According to HSE06-D3(BJ)//r2SCAN+rVV10, the etch step (*O)2Si(OH)2 + FNO(g) → (*O)2SiF(OH) + OH(NO)(g) (FNO replacing OH) on α-quartz SiO2(0001) with a geminal silanol density of 9.7 × 10^14 OH/cm² (1.44 nm² slab cell) (remark: not checked against measurements) has an adsorption energy before reaction (negative if bound) of -0.19 eV, a reaction energy (from the separated reactants to the separated products) of -0.26 eV, a reaction energy (from the separated reactants to the separated products, at the best site found) of -0.35 eV, a reaction energy (from the separated reactants to the adsorbed products, before desorption) of -0.62 eV and a desorption energy of the gaseous product of 0.36 eV.

According to RPBE//rev-vdW-DF2, the H-transfer step from adsorbed CH3NC(CH2)O to the Ru(10-11) surface, CH3NC(CH2)O* → CH3NC(CH)O* + H* (remark: not checked against measurements) has a reaction energy (each species adsorbed separately) of -0.26 eV.

According to r2SCAN meta-GGA, a Zn atom (bonded to 5 O at 1.96 to 2.16 Å) in amorphous InGaZnO4 of low density (5.24 g/cm³) (defect-free, quenched sample 2) (remark: such values missed their lab check; a learned potential made the glass) has a quadrupole coupling C_Q of ⁶⁷Zn of 12.2 MHz and a field-gradient asymmetry η of 0.69.

At the B2GP-PLYP-D3(BJ)//ωB97X-D3(BJ) level, the ionizing collision of an electron with a free AlHFCl molecule producing AlHF + Cl⁺ + 2e (remark: not checked against measurements) shows a thermochemical threshold energy at 0 K of 17.92 eV.

According to r2SCAN + Boltzmann transport with a constant mean free path, Lu2CoGa8 in No. 123 (r2SCAN-relaxed structure) (remark: this method missed its lab check; so anisotropic that a polycrystal's value can lie far from the mean) has an apparent carrier density from the size of the mean Hall coefficient at 295 K of 2.17 ×10²² cm⁻³ and a Hall mobility at 295 K per nm of mean free path of 2.06 cm²/(V s).

At the B2GP-PLYP-D3(BJ)//ωB97X-D3(BJ) level, the gas-phase DI channel e⁻ + PO2H → 2e⁻ + P(O)H⁺ + O (remark: not checked against measurements) shows a thermochemical threshold energy at 0 K of 16.08 eV.

At the PBEsol ΔSCF on r2SCAN+rVV10 geometries level, a C atom (in C4H10O3P; bonded to 3 H and C) of reacted BuPO3H2 (split into C4H10O3P (on Zr) and H (on O)) on hydroxylated monoclinic ZrO2(-111) surface (4.5 bridging OH/nm²) (θ = 0.75 nm⁻²) (remark: its lab check passed, but had no case like this; other products may be lower) shows a core-level C 1s binding energy (from the vacuum level of the adsorbate-free surface, calibrated to one measured line) of 289.69 eV.

According to r2SCAN+rVV10, strontium-doped tetragonal HfO2 (space group P42/nmc) with Sr on 9.38% of its cation sites and compensating vacancies on 4.69% of its O sites (cell and ions relaxed to zero stress, single Hf29Sr3O61 SQS cell) (remark: the tetragonal cell is distorted, and is tetragonal only on average) has a density of 9.886 g/cm³ and an effective polar phonon frequency of 257 cm-1.

At the rev-vdW-DF2//r2SCAN+rVV10 level, an inhibitor layer of pentanenitrile (bound by BuCN → C5H8N* + ½ H2) on pristine Cu(111) (in-plane cell area 1.48 nm²) (remark: r2SCAN+rVV10 missed its lab check on layers' densities and losses; this layer may not form) shows a reaction energy per added molecule (from 4 to 4.7 per nm²) of 0.24 eV and a reaction energy per added molecule (from 4.7 to 5.4 per nm²) of 0.29 eV.

According to r2SCAN meta-GGA, substitutional Pt on the Si site (PtSi) in titanium disilicide in No. 63 (Si site, Wyckoff 4c, nearest neighbor Si, d_NN = 2.38 Å) has a relaxation volume (216-site supercell) of 6.7 Å³, a distance from the defect atom to the nearest Si atom of 2.34 Å and a Bader charge of the Pt defect atom of -1.85 e.

At the r2SCAN-D4//ωB97X-D3(BJ) level, the gas-phase ion-pair formation e⁻ + OPh → Ph⁺ + O⁻ + e⁻ (parent molecule: phenoxyl radical) (remark: not checked against measurements) shows a thermochemical threshold energy at 0 K of 12.22 eV.

At the r2SCAN on r2SCAN+rVV10 geometries level, an O atom (bonded to C and Sn; one of 2 alike) of gaseous bis(1-dimethylamino-2-methyl-2-propoxo)tin (Sn(dmamp)2) (isolated molecule) shows a Bader charge of O (ground state) of -1.22 e, a Bader charge of O (with the core hole, counting its charge) of -0.72 e and a range of the initial-state O 1s shifts over the like atoms (highest less lowest) of 0.06 eV.

At the HSE06 hybrid DFT level, H adatom on free-standing monolayer GaTe (remark: the same atoms are lower as another defect; such values missed their lab check) shows a transition level above valence band (+1/0) of 1.40 eV, a transition level below conduction band (+1/0) of 0.77 eV, a transition level relative to the vacuum level (+1/0) of -4.33 eV, a transition level above valence band (0/-1) of 1.72 eV, a transition level below conduction band (0/-1) of 0.45 eV and a transition level relative to the vacuum level (0/-1) of -4.01 eV.

At the DD-r2SCAN level, interstitial Ta in diamond cubic Si in Fd-3m (net spin 1 μB at charge 0 and 0 μB at charge -1) (remark: such values missed their lab check) shows an emission width at 0 K (electron capture at charge 0) of 0.09 eV and an emission width at 0 K (hole capture at charge -1) of 0.11 eV.

At the r2SCAN meta-GGA level, an O atom (bonded to 1 In, 1 Ga and 1 Zn; 3.37 Å from the defect) at interstitial H (charge -1; as a hydroxyl; nearest metals Zn at 2.7 Å, Ga at 2.7 Å, Zn at 2.7 Å, In at 2.8 Å and In at 3.0 Å) in amorphous multicomponent oxide with In, Ga and Zn cations in a mole ratio of 4:2:3 (remark: not checked against measurements; a learned potential made the glass; metals trap two of the electrons, and in HSE06 such forms are almost never as stable as charge +1; includes a lasting rearrangement of the glass; without the cell's charged background, about 0.2 eV higher per unit of positive charge; with the core hole its sign may differ) shows an initial-state O 1s binding-energy shift (relative to its element's mean in the defect-free film) of 0.22 eV and an initial-state O 1s binding-energy shift (relative to the same atom without the defect) of -0.14 eV.

At the r2SCAN meta-GGA level, an In atom (bonded to 6 O; to 5 O without the defect; 2.71 Å from the defect) at an O vacancy holding two H (charge +2; as one H on metal and a hydroxyl; the missing O was bonded to 3 In and 1 Zn; nearest metals In at 2.0 Å, In at 2.5 Å, In at 2.6 Å, Zn at 2.6 Å and In at 3.6 Å) in amorphous multicomponent oxide with In, Ga and Zn cations in a mole ratio of 5:1:3 (remark: such values missed their lab check, which had only other elements; a learned potential made the glass) shows a quadrupole coupling C_Q of ¹¹⁵In of 79 MHz and a field-gradient asymmetry η of 0.48.

At the DFT-LDA level, wurtzite Al0.75Sc0.25N doped with Zr (6.25% of cation sites), charge-compensated by cation vacancies (2.08% of cation sites) ((0001) thin film under +3% biaxial strain, one quasirandom Al32Sc12Zr3N48 supercell) (remark: the same calculation in r2SCAN+rVV10 missed its lab check; linear only in small fields; functionals disagree widely) shows an electromechanical coupling kt² of 41.1 %.

According to ωB97M-V/C-PCM//B3LYP-D4, the Si(OH)3(CH2CH3) + H2O reaction yielding CH3(CH3) + Si(OH)4 in water (undissociated solutes at 1 mol L⁻¹ in pure water, no explicit solvent molecules) (remark: checked against only a few measurements) has a Gibbs energy of reaction at 25 °C of -113.2 kJ/mol.

At the HSE06 hybrid DFT level, wurtzite Ga0.75Sc0.25N with Y on 4.17% of the cation sites (stress-free, one quasi-random Ga34Sc12Y2N48 cell) (remark: not checked against measurements) shows a lattice constant a of 3.301 Å and a lattice constant c of 5.211 Å.

At the r2SCAN on r2SCAN+rVV10 geometries level, one H2 molecule in amorphous SiBCN with 8% H (modelled as Si28B24N54C8H10) (remark: not checked against measurements; the glass is a bond-switching model; for the intact gas, which may also react with the glass) shows a barrier to permeation (highest point of the easiest path through the glass, relative to the free gas, median over 5 cells) of 0.46 eV and a barrier to diffusion (highest point of the easiest path through the glass, relative to the lowest site, median over 5 cells) of 0.52 eV.

At the GGA-PBEsol level, N on O's site in a stack of monoclinic HfO2(001) between TiN(111) electrodes (1.1 Å from the outermost electrode layer at interface 1, site with 2 Hf + 1 Ti nearest neighbours, areal density 6.3×10¹³ cm⁻²) (remark: one site in one model; the defect moves or rebonds away from this site) shows a number of Bader electrons that the electrode gains from the defect of -0.81 and a Bader charge of the N atom of -1.68 e.

At the harmonic transition-state theory on optB88-vdW//rev-vdW-DF2 level, the reaction AlH2(acac)* → AlH2* + acac* on Mo(110) (acac: acetylacetonate) (remark: the same calculation in rev-vdW-DF2 missed its lab check on barriers; DFT didn't follow the whole path) shows a log10 of the forward rate constant in s⁻¹ (200 °C) of 9.4, a log10 of the forward rate constant in s⁻¹ (300 °C) of 10.1, a log10 of the forward rate constant in s⁻¹ (400 °C) of 10.6, a log10 of the backward rate constant in s⁻¹ (300 °C, per site at unit coverages) of 10.4 and a log10 of the reaction probability per collision from the gas (300 °C) of 0.0.

At the HSE06-D3(BJ)//r2SCAN+rVV10 level, the reaction O-H* + Hf(NMe2)4 → O-Hf(NMe2)3* + HNMe2 (Hf(NMe2)4 = tetrakis(dimethylamido)hafnium) at a full inhibitor layer of 2,2,6,6-tetramethyl-3,5-heptanedione (enol) (bound by Hthd + OH* → C11H19O2* + H2O; 1.7 per nm²) on a-HfO2 (6.7 OH/nm²) (in-plane cell area 1.19 nm²) (remark: not checked against measurements; a surface atom is drawn up, over an unknown barrier; an unconfirmed saddle; one patch of a glass that a learned potential made) shows a transition-state energy (relative to the separated reactants) of 1.20 eV, an activation barrier (from the adsorbed state) of 1.90 eV and a shift of the transition-state energy by the inhibitor (inhibited less uninhibited surface, each at its best site) of 3.26 eV.

At the PBE0-D3(BJ)//ωB97X-D3(BJ) level, F⁻ formation from gaseous SnFI2 by electron-induced ion-pair dissociation, leaving a rearranged SnI2⁺ fragment (remark: not checked against measurements) shows a thermochemical threshold energy at 0 K of 8.51 eV.

According to r2SCAN meta-GGA, polar Pca2₁ HfO2 containing Ba on 3.12% of cation sites together with compensating O-site vacancies on 1.56% of O sites (in-plane lattice fixed to the polar phase's (001) plane at +2% biaxial strain, most stable orientation of this phase, one Hf31BaO63 special quasirandom structure) (remark: not checked against measurements) has an energy relative to the polar Pca21 film of -16.4 meV per formula unit.

At the detailed balance with unit sticking on r2SCAN+rVV10//rev-vdW-DF2 level, SiH2Cl2* on Si/Ti-terminated Ti5Si3(0001) (remark: the same calculation in rev-vdW-DF2 missed its lab check on binding energies; run without spin, with rev-vdW-DF2's change with spin added; the program warned about an electronic state; some starts fell apart, so it may be short-lived) shows a log10 of the desorption rate constant in s⁻¹ (200 °C) of -12.4, a log10 of the desorption rate constant in s⁻¹ (300 °C) of -7.3 and a log10 of the desorption rate constant in s⁻¹ (400 °C) of -3.7.

According to r2SCAN + defect scattering theory, interstitial C in WSi2 in I4/mmm (remark: not checked against measurements; only the initial slope, as a whole at.% may add far less; may not be converged with the cell's size; another form has nearly the same energy) has a residual resistivity in the dilute limit (averaged over directions) of 59.1 μΩ cm per at.%, a residual resistivity in the dilute limit (along a) of 62.2 μΩ cm per at.% and a residual resistivity in the dilute limit (along c) of 52.8 μΩ cm per at.%.

According to HSE06 hybrid DFT, interstitial Ni in 3C-SiC in F-43m (remark: a lower state may be missing; this method missed its lab check on levels) has an emission width at 300 K (electron capture at charge +1) of 0.43 eV.

At the optB88-vdW//r2SCAN+rVV10 level, the reaction N-H* + SiMe(NMe2)3 → N-SiMe(NMe2)2* + HNMe2 (SiMe(NMe2)3 = tris(dimethylamino)(methyl)silane) on amorphous Si3N4 with 4.3 NH2 and 4.3 NH per nm² (1.16 nm² cell) (remark: r2SCAN+rVV10 missed its lab check on barriers; its edge-sharing tetrahedra may be unusually reactive; one patch of a glass that a learned potential made; the slab has a lower form) shows an activation barrier (from the adsorbed state) of 1.51 eV and a transition-state energy (relative to the separated reactants) of 0.56 eV.

At the r2SCAN+rVV10 level, a C atom (bonded to H, C and 2 Co, and to Ir of the surface) of intact adsorbed dicobalt hexacarbonyl tert-butylacetylene on Ir(111)-(2×2)-O (θ = 1/4, fcc sites) (θ = 0.98 nm⁻²) (remark: at best metastable, as a reacted form is lower) shows a bond length C-H of 1.23 Å, a bond length C-C of 1.38 Å, a shortest bond length C-Co of 2.04 Å, a longest bond length C-Co of 2.13 Å, a bond length C-Ir (to the surface) of 2.07 Å and a height above the adsorbate-free surface's top heavy atom of 1.1 Å.

According to r2SCAN meta-GGA, Mn segregated to the coincidence interface between Ru(0001) and Ta-terminated TaN(0001) in the WC structure (interfacial solute density of one atom per 1.01 nm², 16:13 surface cells in coincidence at 13.9°, TaN side strained by 2.2% and 2.2%) (remark: this method missed its lab check; an idealized interface, with no sites tried inside the TaN; the host has moments that may be an artifact; the conductor would break within itself first) has a Rice-Wang change in the work of separation per solute atom (negative if embrittling) (solute on the TaN fracture surface) of -0.15 eV and a change in the work of separation per area (solute on the TaN fracture surface) of -0.02 J/m².

At the ωB97X-D3(BJ) level, the gas-phase protolysis Co(tmeda)Cl2 + N2H4 → Co(NH2NH)(tmeda)Cl + HCl (tmeda: tetramethylethylenediamine) shows a Co-N distance (new bond in the first product) of 1.87 Å, a Co-N Mayer bond order (new bond in the first product) of 0.87, a Hirshfeld charge on the Co in the first product of 0.25 e, a H-Cl distance (new bond in the second product) of 1.28 Å and a H-Cl Mayer bond order (new bond in the second product) of 0.99.